Computed values

a-InGaZnO4 (cooling rate 3 K/ps), O atom (bonded to 2 In and 2 Zn; 2.63 Å from the defect) at an O vacancy (charge +2; the missing O was bonded to 1 In, 1 Ga and 1 Zn; nearest metals Zn at 2.2 Å, Ga at 2.5 Å, In at 2.7 Å, Ga at 3.2 Å and In at 3.4 Å) | HSE06 on r²SCAN geometries (remark: such values missed their lab check; a learned potential made the glass) | electric quadrupole coupling constant C_Q of the O-17 nucleus 2.81 MHz
non-crystalline In–Ga–Zn oxide with [In]:[Ga]:[Zn] = 1:1:4, O atom (bonded to 1 In and 3 Zn; 2.84 Å from the defect) at interstitial H (charge -1; as H on metal; nearest metals Zn at 1.7 Å, Zn at 1.8 Å, Zn at 2.2 Å, Zn at 2.7 Å and Zn at 2.9 Å) | HSE06 on r²SCAN geometries (remark: such values missed their lab check; a learned potential made the glass; usually not the lowest form at this charge) | electric quadrupole coupling constant C_Q of the O-17 nucleus -3.65 MHz